Relaxed structures from a DFT study of Ca on Ga's site next to a vacancy of Ga in GaN (P63mc)

They can include metastable forms and reference structures, such as a clean host or a free molecule. Learned potentials proposed many of the starting structures, and made any amorphous part.

A periodic cell (CaGa76N78), relaxed in HSE06:
155
Lattice="11.1438 -2.7574 5.1846 -1.592 -8.2721 10.3692 6.3679 -5.5148 -10.3692" pbc="T T T"
N 7.956 -6.434 -8.419
Ga 6.365 -7.358 -7.783
N 6.364 -7.362 -5.826
N 9.55 -7.355 -5.82
N 4.785 -4.589 -5.82
N 12.709 -7.345 -5.744
Ga 6.414 -9.2 -5.184
Ga 9.561 -9.193 -5.177
Ga 4.807 -6.399 -5.18
Ga 7.964 -6.442 -5.187
Ga 11.133 -6.431 -5.154
N 6.348 -9.186 -3.235
N 9.552 -9.206 -3.22
N 12.737 -9.212 -3.221
N 15.916 -9.2 -3.219
N 7.959 -6.457 -3.249
N 4.777 -6.424 -3.239
N 11.139 -6.444 -3.211
N 3.187 -3.666 -3.242
N 6.394 -3.652 -3.185
Ga 4.781 -10.145 -2.569
Ga 7.944 -10.097 -2.592
Ga 11.15 -10.126 -2.604
Ga 14.324 -10.122 -2.609
Ga 9.553 -7.361 -2.58
Ga 12.738 -7.363 -2.6
Ga 15.912 -7.352 -2.6
Ga 6.367 -7.343 -2.584
Ga 4.767 -4.583 -2.558
Ga 8.028 -4.626 -2.587
N 8.137 -4.677 -0.698
N 4.743 -4.565 -0.658
N 6.311 -12.865 -0.647
N 11.167 -10.173 -0.642
N 4.768 -10.103 -0.629
N 7.925 -10.064 -0.64
N 14.33 -10.128 -0.641
N 9.581 -7.394 -0.635
N 12.756 -7.392 -0.64
N 3.199 -7.338 -0.625
N 6.368 -7.324 -0.639
N 11.229 -4.644 -0.639
N 3.223 -1.816 -0.642
Ca 6.586 -3.201 -0.088
Ga 4.727 -11.952 -0.006
Ga 7.822 -11.874 0.009
Ga 9.552 -9.202 -0.008
Ga 12.732 -9.208 0.015
Ga 6.341 -9.144 0.001
Ga 11.163 -6.456 -0.004
Ga 4.796 -6.356 -0.005
Ga 7.989 -6.42 -0.009
Ga 14.325 -6.435 -0.005
Ga 3.201 -3.684 0.002
Ga 1.575 -0.913 -0.006
Ga 10.957 -11.947 0.054
Ga 14.647 -11.803 0.136
N 9.568 -9.197 1.939
N 9.566 -3.689 1.95
N 9.538 -14.694 1.965
N 11.131 -11.952 1.952
N 4.767 -11.949 1.953
N 7.937 -11.946 1.953
N 14.323 -11.942 1.969
N 3.185 -9.184 1.956
N 6.364 -9.181 1.956
N 12.743 -9.191 1.959
N 1.594 -6.43 1.951
N 4.776 -6.415 1.953
N 7.971 -6.434 1.952
N 11.153 -6.441 1.953
N 3.181 -3.67 1.958
N 6.374 -3.65 2.112
Ga 6.351 -12.869 2.593
Ga 9.534 -12.859 2.62
Ga 12.716 -12.941 2.573
Ga 4.77 -10.11 2.574
Ga 7.971 -10.104 2.56
Ga 11.153 -10.108 2.598
Ga 14.33 -10.082 2.629
Ga 3.191 -7.338 2.574
Ga 6.371 -7.325 2.566
Ga 9.556 -7.349 2.581
Ga 12.741 -7.343 2.597
Ga 1.598 -4.594 2.58
Ga 4.8 -4.572 2.595
Ga 7.96 -4.582 2.596
Ga 11.142 -4.593 2.583
Ga 3.176 -1.846 2.601
Ga 6.393 -1.82 2.671
N 6.365 -12.873 4.545
N 9.56 -12.872 4.547
N 12.739 -12.847 4.549
N 1.612 -10.117 4.539
N 4.781 -10.115 4.539
N 8 -10.126 4.493
N 11.159 -10.109 4.539
N 9.552 -7.357 4.542
N 3.181 -7.345 4.535
N 6.371 -7.341 4.529
N 12.729 -7.339 4.548
N 1.604 -4.594 4.538
N 11.151 -4.601 4.546
N 14.312 -15.636 4.55
N 4.766 -4.604 4.571
N 7.976 -4.608 4.578
Ga 3.179 -9.178 5.14
Ga 6.418 -9.202 5.058
Ga 12.731 -14.699 5.169
Ga 4.788 -11.953 5.183
Ga 7.971 -11.951 5.168
Ga 11.154 -11.946 5.188
Ga 14.319 -11.932 5.185
Ga 9.568 -9.196 5.172
Ga 12.745 -9.18 5.184
Ga 1.578 -6.431 5.17
Ga 4.767 -6.433 5.159
Ga 7.969 -6.436 5.169
Ga 11.141 -6.435 5.18
Ga 6.369 -3.682 5.173
Ga 9.556 -3.671 5.182
N 6.464 -9.233 6.978
N 12.736 -14.707 7.143
N 7.991 -11.973 7.089
N 11.151 -11.949 7.136
N 3.187 -9.165 7.122
N 9.574 -9.193 7.113
N 4.765 -6.461 7.14
N 1.556 -6.414 7.123
N 11.137 -6.436 7.139
N 7.944 -6.463 7.172
Ga 4.85 -10.039 7.503
Ga 6.362 -7.448 7.59
Ga 9.566 -12.874 7.788
Ga 12.737 -12.869 7.768
Ga 8.008 -10.156 7.796
Ga 1.599 -10.108 7.765
Ga 11.148 -10.114 7.782
Ga -0.037 -7.352 7.763
Ga 9.561 -7.379 7.76
Ga 3.125 -7.318 7.756
N 4.935 -9.081 9.431
N 5.542 -8.015 9.427
N 8.021 -10.203 9.665
N 11.156 -10.106 9.732
N 9.566 -7.379 9.721
N 3.001 -7.237 9.717
Ga 8.039 -11.962 10.341
Ga 11.166 -11.946 10.362
Ga 9.476 -9.257 10.358
Ga 3.031 -8.993 10.441
N 11.158 -11.947 12.325
N 9.528 -9.194 12.316
N 6.322 -9.206 12.404
Ga 7.89 -10.102 12.911

A periodic cell (CaGa76N78), relaxed in HSE06:
155
Lattice="11.1438 -2.7574 5.1846 -1.592 -8.2721 10.3692 6.3679 -5.5148 -10.3692" pbc="T T T"
N 7.956 -6.436 -8.415
Ga 6.366 -7.36 -7.779
N 6.365 -7.364 -5.823
N 9.551 -7.357 -5.816
N 4.786 -4.59 -5.817
N 12.71 -7.347 -5.74
Ga 6.415 -9.202 -5.18
Ga 9.561 -9.194 -5.173
Ga 4.807 -6.401 -5.176
Ga 7.965 -6.444 -5.183
Ga 11.134 -6.433 -5.15
N 6.348 -9.188 -3.231
N 9.552 -9.208 -3.216
N 12.737 -9.214 -3.217
N 15.916 -9.202 -3.215
N 7.959 -6.459 -3.245
N 4.777 -6.426 -3.235
N 11.14 -6.446 -3.207
N 3.188 -3.667 -3.238
N 6.394 -3.654 -3.181
Ga 4.781 -10.147 -2.565
Ga 7.944 -10.099 -2.588
Ga 11.151 -10.128 -2.6
Ga 14.325 -10.123 -2.605
Ga 9.553 -7.363 -2.576
Ga 12.739 -7.365 -2.596
Ga 15.913 -7.354 -2.596
Ga 6.367 -7.344 -2.58
Ga 4.768 -4.585 -2.554
Ga 8.029 -4.628 -2.584
N 8.137 -4.679 -0.694
N 4.743 -4.566 -0.654
N 6.311 -12.867 -0.643
N 11.168 -10.175 -0.638
N 4.768 -10.105 -0.625
N 7.926 -10.066 -0.636
N 14.33 -10.13 -0.637
N 9.582 -7.396 -0.631
N 12.757 -7.394 -0.636
N 3.2 -7.34 -0.621
N 6.369 -7.326 -0.635
N 11.229 -4.646 -0.635
N 3.223 -1.818 -0.638
Ca 6.587 -3.202 -0.084
Ga 4.727 -11.954 -0.002
Ga 7.823 -11.875 0.013
Ga 9.552 -9.204 -0.004
Ga 12.733 -9.21 0.019
Ga 6.341 -9.145 0.005
Ga 11.164 -6.458 0
Ga 4.797 -6.358 -0.001
Ga 7.989 -6.421 -0.005
Ga 14.325 -6.436 -0.001
Ga 3.201 -3.686 0.006
Ga 1.575 -0.915 -0.002
Ga 10.957 -11.949 0.058
Ga 14.648 -11.805 0.14
N 9.569 -9.199 1.943
N 9.538 -14.696 1.968
N 4.767 -11.951 1.957
N 11.132 -11.954 1.956
N 7.938 -11.948 1.957
N 14.323 -11.944 1.973
N 3.186 -9.186 1.959
N 6.365 -9.183 1.96
N 12.743 -9.193 1.963
N 1.595 -6.432 1.955
N 4.777 -6.417 1.957
N 7.972 -6.435 1.956
N 11.154 -6.442 1.957
N 3.181 -3.672 1.962
N 9.567 -3.69 1.953
N 6.374 -3.652 2.116
Ga 6.352 -12.87 2.597
Ga 9.534 -12.861 2.624
Ga 12.716 -12.943 2.577
Ga 4.77 -10.112 2.577
Ga 7.971 -10.105 2.564
Ga 11.154 -10.11 2.602
Ga 14.33 -10.084 2.633
Ga 9.557 -7.351 2.585
Ga 3.192 -7.34 2.578
Ga 6.372 -7.327 2.57
Ga 12.742 -7.345 2.601
Ga 1.598 -4.596 2.584
Ga 4.801 -4.574 2.599
Ga 7.961 -4.584 2.6
Ga 11.142 -4.595 2.587
Ga 3.176 -1.848 2.604
Ga 6.394 -1.822 2.675
N 6.366 -12.875 4.549
N 1.613 -10.119 4.543
N 4.781 -10.117 4.543
N 8 -10.128 4.497
N 11.159 -10.111 4.543
N 9.553 -7.359 4.546
N 3.181 -7.347 4.539
N 6.371 -7.342 4.533
N 1.605 -4.596 4.542
N 11.152 -4.602 4.55
N 14.312 -15.638 4.554
N 9.561 -12.873 4.551
N 12.74 -12.849 4.553
N 12.73 -7.341 4.552
N 4.766 -4.605 4.575
N 7.976 -4.61 4.582
Ga 3.18 -9.18 5.143
Ga 6.419 -9.204 5.062
Ga 12.732 -14.7 5.173
Ga 4.789 -11.955 5.187
Ga 7.972 -11.953 5.172
Ga 11.154 -11.947 5.192
Ga 14.319 -11.934 5.189
Ga 9.569 -9.198 5.176
Ga 12.745 -9.182 5.188
Ga 1.579 -6.433 5.174
Ga 4.767 -6.435 5.163
Ga 7.969 -6.438 5.173
Ga 11.142 -6.436 5.184
Ga 6.37 -3.684 5.177
Ga 9.556 -3.673 5.186
N 6.464 -9.235 6.982
N 12.736 -14.709 7.147
N 7.991 -11.975 7.092
N 11.152 -11.95 7.14
N 3.187 -9.166 7.125
N 9.575 -9.195 7.116
N 4.765 -6.463 7.144
N 1.556 -6.416 7.127
N 11.137 -6.437 7.142
N 7.944 -6.465 7.176
Ga 4.85 -10.041 7.506
Ga 6.363 -7.45 7.594
Ga 9.566 -12.876 7.792
Ga 12.737 -12.871 7.771
Ga 8.009 -10.157 7.8
Ga 1.599 -10.11 7.769
Ga 11.149 -10.116 7.786
Ga -0.036 -7.354 7.766
Ga 9.562 -7.381 7.764
Ga 3.125 -7.32 7.76
N 4.935 -9.082 9.435
N 5.542 -8.017 9.431
N 8.023 -10.205 9.668
N 11.156 -10.108 9.735
N 9.567 -7.381 9.724
N 3.001 -7.238 9.721
Ga 8.04 -11.964 10.345
Ga 11.166 -11.948 10.366
Ga 9.477 -9.259 10.362
Ga 3.031 -8.994 10.445
N 11.158 -11.949 12.329
N 9.529 -9.196 12.32
N 6.322 -9.208 12.409
Ga 7.891 -10.104 12.915

A periodic cell (CaGa76N78, charge -2, net moment 2 μB), relaxed in HSE06:
155
Lattice="11.1438 -2.7574 5.1846 -1.592 -8.2721 10.3692 6.3679 -5.5148 -10.3692" pbc="T T T"
N 7.956 -6.43 -8.416
Ga 6.365 -7.356 -7.774
N 6.374 -7.354 -5.823
N 9.554 -7.351 -5.822
N 4.799 -4.579 -5.813
N 12.708 -7.346 -5.736
Ga 6.357 -9.196 -5.18
Ga 9.552 -9.192 -5.174
Ga 4.798 -6.416 -5.177
Ga 7.964 -6.439 -5.187
Ga 11.134 -6.427 -5.154
N 6.357 -9.181 -3.228
N 9.556 -9.203 -3.217
N 12.737 -9.211 -3.22
N 15.918 -9.198 -3.215
N 7.965 -6.452 -3.247
N 4.787 -6.414 -3.231
N 11.141 -6.44 -3.208
N 3.185 -3.664 -3.243
N 6.391 -3.636 -3.178
Ga 4.765 -10.121 -2.598
Ga 7.947 -10.098 -2.591
Ga 11.155 -10.141 -2.592
Ga 14.324 -10.128 -2.582
Ga 9.555 -7.362 -2.575
Ga 12.741 -7.366 -2.599
Ga 15.917 -7.352 -2.59
Ga 6.369 -7.34 -2.587
Ga 4.774 -4.577 -2.56
Ga 8.022 -4.614 -2.59
N 8.158 -4.69 -0.702
N 4.737 -4.563 -0.657
N 6.321 -12.86 -0.643
N 9.391 -12.746 -0.641
N 11.168 -10.182 -0.635
N 4.77 -10.102 -0.636
N 7.928 -10.065 -0.637
N 14.364 -10.082 -0.635
N 9.585 -7.406 -0.629
N 12.757 -7.389 -0.64
N 3.199 -7.335 -0.632
N 6.371 -7.323 -0.637
N 11.238 -4.652 -0.636
N 3.207 -1.816 -0.645
Ca 6.604 -3.209 -0.07
Ga 11.102 -12.042 0.009
Ga 4.738 -11.946 -0.007
Ga 7.857 -11.882 0.011
Ga 14.322 -11.934 0.007
Ga 3.18 -9.172 -0.006
Ga 9.57 -9.228 -0.007
Ga 12.748 -9.224 0
Ga 6.344 -9.148 -0.005
Ga 11.168 -6.463 -0.003
Ga 4.793 -6.355 -0.012
Ga 7.996 -6.427 -0.009
Ga 14.331 -6.436 -0.008
Ga 3.197 -3.676 -0.001
Ga 1.585 -0.909 -0.006
N 9.542 -14.698 1.947
N 9.567 -9.198 1.944
N 1.593 -6.426 1.949
N 4.778 -6.414 1.948
N 11.139 -11.958 1.951
N 4.77 -11.944 1.954
N 7.938 -11.942 1.961
N 14.329 -11.938 1.966
N 3.188 -9.179 1.954
N 6.366 -9.178 1.951
N 12.745 -9.191 1.955
N 7.973 -6.434 1.953
N 11.153 -6.442 1.957
N 3.177 -3.669 1.96
N 9.566 -3.693 1.956
N 6.374 -3.654 2.136
Ga 6.354 -12.864 2.598
Ga 9.547 -12.863 2.594
Ga 12.736 -12.923 2.569
Ga 4.774 -10.105 2.579
Ga 7.969 -10.101 2.569
Ga 11.158 -10.122 2.583
Ga 14.34 -10.103 2.601
Ga 9.555 -7.353 2.586
Ga 3.192 -7.333 2.576
Ga 6.371 -7.326 2.571
Ga 12.745 -7.35 2.595
Ga 1.591 -4.589 2.591
Ga 4.797 -4.572 2.603
Ga 7.961 -4.585 2.61
Ga 11.144 -4.594 2.588
Ga 3.186 -1.837 2.592
Ga 6.39 -1.814 2.67
N 9.559 -12.87 4.539
N 1.611 -10.116 4.529
N 4.785 -10.104 4.534
N 7.991 -10.116 4.503
N 11.156 -10.107 4.535
N 9.547 -7.353 4.545
N 3.187 -7.336 4.529
N 6.371 -7.34 4.523
N 12.724 -7.339 4.549
N 1.589 -4.582 4.546
N 14.324 -15.64 4.562
N 6.365 -12.866 4.551
N 12.74 -12.844 4.564
N 4.76 -4.605 4.576
N 7.976 -4.613 4.587
N 11.152 -4.599 4.551
Ga 3.179 -9.173 5.139
Ga 6.407 -9.189 5.105
Ga 12.736 -14.699 5.16
Ga 4.789 -11.933 5.204
Ga 7.973 -11.946 5.166
Ga 11.153 -11.944 5.183
Ga 9.566 -9.192 5.178
Ga 12.746 -9.181 5.178
Ga 1.588 -6.423 5.178
Ga 4.777 -6.438 5.187
Ga 7.955 -6.444 5.203
Ga 11.137 -6.434 5.186
Ga 6.366 -3.685 5.18
Ga 9.556 -3.674 5.194
N 6.444 -9.223 7.008
N 12.74 -14.708 7.141
N 7.992 -11.969 7.088
N 11.149 -11.944 7.136
N 3.159 -9.157 7.084
N 9.571 -9.189 7.115
N 4.776 -6.462 7.141
N 1.569 -6.414 7.129
N 11.132 -6.434 7.143
N 7.931 -6.468 7.177
Ga 4.818 -10.006 7.61
Ga 9.563 -12.869 7.792
Ga 12.737 -12.868 7.761
Ga 1.599 -10.1 7.761
Ga 7.988 -10.143 7.801
Ga 11.143 -10.107 7.787
Ga 6.351 -7.463 7.785
Ga 9.545 -7.372 7.789
Ga -0.026 -7.343 7.765
Ga 3.15 -7.327 7.78
N 4.854 -9.273 9.465
N 5.554 -8.129 9.5
N 8.067 -10.225 9.664
N 11.168 -10.102 9.734
N 9.545 -7.36 9.737
Ga 8.051 -11.967 10.345
Ga 11.17 -11.941 10.361
Ga 9.482 -9.228 10.355
Ga 3.097 -9.024 10.381
N 11.15 -11.943 12.324
N 9.538 -9.191 12.32
N 6.336 -9.206 12.467
Ga 7.906 -10.101 12.919

A periodic cell (CaGa76N78, charge -1, net moment 3 μB), relaxed in HSE06:
155
Lattice="11.1438 -2.7574 5.1846 -1.592 -8.2721 10.3692 6.3679 -5.5148 -10.3692" pbc="T T T"
N 7.957 -6.459 -8.396
Ga 6.352 -7.35 -7.776
N 9.533 -7.36 -5.812
N 12.673 -7.356 -5.818
N 6.359 -7.345 -5.825
N 4.768 -4.598 -5.829
Ga 6.37 -9.183 -5.192
Ga 9.544 -9.196 -5.176
Ga 4.768 -6.427 -5.189
Ga 7.949 -6.432 -5.182
Ga 11.117 -6.434 -5.177
N 6.379 -9.165 -3.252
N 9.552 -9.182 -3.219
N 12.729 -9.189 -3.231
N 15.908 -9.198 -3.233
N 4.773 -6.433 -3.232
N 7.961 -6.427 -3.229
N 11.139 -6.431 -3.225
N 3.192 -3.689 -3.234
N 6.371 -3.679 -3.245
Ga 4.746 -10.055 -2.626
Ga 7.934 -10.067 -2.562
Ga 11.143 -10.109 -2.589
Ga 14.323 -10.106 -2.594
Ga 6.366 -7.344 -2.589
Ga 9.55 -7.342 -2.586
Ga 12.738 -7.348 -2.595
Ga 15.947 -7.338 -2.625
Ga 4.788 -4.603 -2.598
Ga 7.962 -4.59 -2.6
N 4.778 -9.855 -0.722
N 11.144 -4.592 -0.654
N 7.96 -10.112 -0.62
N 11.147 -10.104 -0.634
N 14.321 -10.1 -0.645
N 3.153 -7.298 -0.633
N 6.401 -7.305 -0.639
N 9.558 -7.345 -0.632
N 12.733 -7.343 -0.637
N 4.794 -4.608 -0.643
N 7.969 -4.582 -0.647
N 3.245 -1.904 -0.631
Ca 4.942 -12.046 -0.4
Ga 8.088 -11.946 0.036
Ga 11.199 -11.939 0.016
Ga 14.339 -11.938 -0.003
Ga 3.184 -9.159 -0.017
Ga 9.556 -9.18 0.006
Ga 12.737 -9.178 0.002
Ga 6.361 -9.142 -0.001
Ga 4.78 -6.443 -0.007
Ga 7.973 -6.409 0.005
Ga 11.147 -6.422 0.003
Ga 14.333 -6.432 -0.01
Ga 3.204 -3.722 0.008
Ga 6.377 -3.679 0.001
Ga 1.654 -1.025 0.03
N 14.282 -11.888 1.93
N 3.184 -9.189 1.944
N 9.53 -3.69 1.93
N 9.529 -14.705 1.963
N 4.799 -11.965 1.99
N 7.981 -11.94 1.978
N 11.141 -11.935 1.963
N 6.372 -9.185 1.956
N 9.549 -9.185 1.958
N 12.72 -9.164 1.954
N 1.582 -6.432 1.965
N 4.775 -6.437 1.951
N 7.954 -6.432 1.957
N 11.131 -6.426 1.96
N 3.185 -3.687 1.958
N 6.356 -3.678 1.956
Ga 6.361 -12.865 2.587
Ga 9.561 -12.868 2.609
Ga 12.74 -12.864 2.588
Ga 4.778 -10.146 2.559
Ga 7.955 -10.103 2.597
Ga 11.142 -10.101 2.597
Ga 14.31 -10.085 2.6
Ga 3.185 -7.362 2.579
Ga 6.364 -7.358 2.594
Ga 9.541 -7.35 2.595
Ga 12.728 -7.336 2.596
Ga 1.588 -4.591 2.589
Ga 4.774 -4.605 2.598
Ga 7.948 -4.594 2.599
Ga 11.088 -4.585 2.619
Ga 3.178 -1.849 2.609
Ga 6.346 -1.837 2.604
N 14.103 -15.748 4.46
N 12.731 -12.863 4.544
N 1.598 -10.109 4.531
N 4.774 -10.108 4.542
N 3.183 -7.357 4.534
N 6.356 -7.367 4.548
N 9.546 -7.355 4.548
N 1.59 -4.59 4.535
N 7.921 -4.644 4.548
N 6.381 -12.873 4.555
N 9.552 -12.865 4.56
N 7.958 -10.106 4.551
N 11.135 -10.104 4.55
N 12.723 -7.335 4.552
N 4.762 -4.603 4.551
N 11.139 -4.581 4.562
Ga 1.583 -6.436 5.141
Ga 12.703 -14.721 5.17
Ga 4.775 -11.952 5.155
Ga 7.959 -11.945 5.186
Ga 11.149 -11.946 5.186
Ga 3.188 -9.194 5.171
Ga 6.359 -9.201 5.183
Ga 9.546 -9.191 5.19
Ga 12.715 -9.173 5.192
Ga 7.944 -6.455 5.191
Ga 4.771 -6.44 5.182
Ga 11.128 -6.427 5.191
Ga 6.357 -3.677 5.181
Ga 9.495 -3.688 5.182
N 12.728 -14.707 7.133
N 7.962 -11.94 7.14
N 11.144 -11.94 7.144
N 3.196 -9.196 7.136
N 6.375 -9.193 7.14
N 9.552 -9.188 7.141
N 4.795 -6.433 7.136
N 7.966 -6.437 7.142
N 11.138 -6.434 7.141
N 1.829 -6.308 7.059
Ga 9.551 -12.864 7.767
Ga 12.745 -12.872 7.757
Ga 1.647 -10.135 7.804
Ga 4.792 -10.123 7.771
Ga 7.969 -10.105 7.794
Ga 11.133 -10.104 7.79
Ga 3.237 -7.386 7.808
Ga 6.384 -7.356 7.776
Ga 9.553 -7.357 7.796
N 0.45 -7.608 9.636
N 4.788 -10.12 9.721
N 7.972 -10.103 9.738
N 3.277 -7.371 9.742
N 6.393 -7.351 9.72
N 9.561 -7.352 9.74
N 11.13 -10.1 9.756
Ga 11.146 -11.939 10.322
Ga 7.965 -11.939 10.359
Ga 3.211 -9.207 10.387
Ga 6.373 -9.188 10.364
Ga 9.545 -9.179 10.497
N 11.151 -12.213 12.24
N 6.293 -9.174 12.297
N 9.422 -9.112 12.383
Ga 7.898 -10.102 12.926

A periodic cell (CaGa76N78, charge -3, net moment 1 μB), relaxed in HSE06:
155
Lattice="11.1438 -2.7574 5.1846 -1.592 -8.2721 10.3692 6.3679 -5.5148 -10.3692" pbc="T T T"
N 7.955 -6.469 -8.405
Ga 6.354 -7.357 -7.784
N 9.531 -7.363 -5.82
N 12.655 -7.361 -5.824
N 6.36 -7.345 -5.831
N 4.768 -4.6 -5.828
Ga 6.384 -9.19 -5.191
Ga 9.539 -9.205 -5.165
Ga 4.773 -6.429 -5.187
Ga 7.951 -6.433 -5.191
Ga 11.108 -6.434 -5.177
N 6.396 -9.164 -3.257
N 6.381 -3.68 -3.25
N 9.572 -9.151 -3.219
N 12.737 -9.187 -3.233
N 15.91 -9.2 -3.238
N 4.787 -6.44 -3.232
N 7.97 -6.42 -3.236
N 11.147 -6.416 -3.228
N 3.214 -3.711 -3.231
Ga 7.958 -10.147 -2.602
Ga 11.137 -10.117 -2.602
Ga 14.326 -10.111 -2.599
Ga 4.757 -10.036 -2.637
Ga 6.383 -7.354 -2.592
Ga 9.56 -7.337 -2.587
Ga 12.737 -7.347 -2.592
Ga 15.939 -7.342 -2.62
Ga 4.794 -4.603 -2.602
Ga 7.969 -4.586 -2.602
N 4.781 -9.79 -0.738
N 7.974 -4.578 -0.65
N 11.152 -4.586 -0.654
N 7.978 -10.098 -0.628
N 11.157 -10.102 -0.639
N 14.326 -10.1 -0.648
N 3.149 -7.284 -0.637
N 6.415 -7.297 -0.641
N 9.568 -7.335 -0.633
N 12.738 -7.34 -0.639
N 4.805 -4.617 -0.644
N 3.248 -1.925 -0.646
N 6.709 -13.062 -0.466
Ca 4.82 -11.977 -0.39
Ga 8.112 -11.939 0
Ga 11.205 -11.945 -0.001
Ga 14.35 -11.943 -0.004
Ga 9.562 -9.176 -0.006
Ga 12.741 -9.175 -0.002
Ga 3.181 -9.138 -0.017
Ga 6.384 -9.142 -0.014
Ga 4.788 -6.447 -0.009
Ga 7.984 -6.405 0.004
Ga 11.156 -6.406 0.016
Ga 14.334 -6.419 0.006
Ga 3.211 -3.723 -0.007
Ga 6.38 -3.677 -0.002
Ga 1.654 -1.05 -0.002
N 9.522 -14.708 1.948
N 14.279 -11.873 1.926
N 3.181 -9.186 1.941
N 12.722 -9.163 1.95
N 4.774 -6.444 1.949
N 9.533 -3.703 1.927
N 4.784 -11.958 2.003
N 7.986 -11.941 1.968
N 11.146 -11.937 1.956
N 6.372 -9.188 1.951
N 9.548 -9.194 1.952
N 11.115 -6.451 1.963
N 1.582 -6.435 1.958
N 7.951 -6.44 1.957
N 3.188 -3.696 1.951
N 6.359 -3.685 1.956
Ga 6.36 -12.869 2.555
Ga 9.562 -12.872 2.593
Ga 12.747 -12.867 2.578
Ga 4.775 -10.139 2.564
Ga 7.956 -10.11 2.587
Ga 11.145 -10.101 2.587
Ga 14.314 -10.075 2.596
Ga 3.177 -7.359 2.597
Ga 6.363 -7.362 2.594
Ga 9.546 -7.357 2.592
Ga 12.732 -7.321 2.583
Ga 1.592 -4.602 2.6
Ga 4.774 -4.611 2.598
Ga 7.961 -4.6 2.598
Ga 11.169 -4.56 2.581
Ga 3.175 -1.855 2.597
Ga 6.333 -1.84 2.594
N 14.044 -15.783 4.443
N 6.383 -12.875 4.539
N 9.555 -12.867 4.55
N 12.737 -12.867 4.539
N 1.602 -10.107 4.53
N 4.777 -10.109 4.542
N 7.959 -10.111 4.546
N 11.137 -10.108 4.542
N 3.183 -7.361 4.533
N 6.355 -7.374 4.547
N 9.543 -7.369 4.549
N 12.724 -7.339 4.546
N 7.915 -4.66 4.549
N 1.594 -4.594 4.533
N 4.763 -4.608 4.549
N 11.13 -4.602 4.555
Ga 4.777 -11.954 5.149
Ga 12.681 -14.728 5.168
Ga 7.96 -11.95 5.179
Ga 11.152 -11.947 5.184
Ga 3.182 -9.191 5.183
Ga 6.359 -9.205 5.186
Ga 9.548 -9.2 5.192
Ga 12.712 -9.167 5.192
Ga 7.943 -6.468 5.192
Ga 4.76 -6.448 5.196
Ga 11.128 -6.432 5.182
Ga 6.355 -3.684 5.179
Ga 9.502 -3.708 5.169
Ga 1.585 -6.442 5.262
N 12.725 -14.704 7.13
N 7.971 -11.94 7.133
N 11.15 -11.936 7.135
N 3.201 -9.198 7.135
N 6.383 -9.2 7.141
N 9.559 -9.195 7.14
N 1.754 -6.35 7.111
N 4.829 -6.438 7.138
N 7.981 -6.443 7.144
N 11.143 -6.443 7.137
Ga 9.565 -12.855 7.782
Ga 12.741 -12.866 7.773
Ga 1.575 -10.097 7.761
Ga 4.776 -10.113 7.766
Ga 7.975 -10.108 7.798
Ga 11.142 -10.108 7.823
Ga 6.387 -7.359 7.775
Ga 9.563 -7.366 7.801
Ga 3.172 -7.341 7.763
N 4.789 -10.122 9.719
N 7.977 -10.104 9.74
N 3.3 -7.365 9.726
N 6.409 -7.354 9.721
N 9.569 -7.354 9.742
N 11.137 -10.102 9.759
Ga 7.979 -11.942 10.361
Ga 11.155 -11.933 10.446
Ga 3.193 -9.198 10.355
Ga 6.375 -9.192 10.36
Ga 9.57 -9.193 10.516
N 11.151 -12.12 12.296
N 6.275 -9.176 12.292
N 9.359 -9.077 12.39
Ga 7.882 -10.119 12.915
